First-principles data

DD-r2SCAN run on gallium(III) nitride, complex formed by a vacancy on the gallium sublattice and a hydrogen interstitial defect, net spin 1 μB at charge +1 and 2 μB at charge 0 (remark: the spin is unsure; may be a broken-symmetry spin state) finished: trap level Et − Ev (+/0) = 0.99 eV, donor ionization energy (+/0) = 2.70 eV
RPBE ΔSCF on r2SCAN+rVV10 geometries run on TiN(111) slab capped by a complete layer of NH in place of the next N plane, Mo atom (in ClMoO2; bonded to 2 O and Cl, and to N of the surface) of the adsorbed product of the step N-H* + MoO2Cl2 → N-MoO2Cl* + HCl, coverage 1.08 per nm² (remark: not checked against measurements; an idealized termination; the product may have lower forms; less sure for a transition metal in a compound) finished: Mo 3d5/2 XPS chemical shift vs. Mo bonded to 2 O and 2 Cl in MoO2Cl2 vapor with the adsorbate-free surface's work function added = -6.44 eV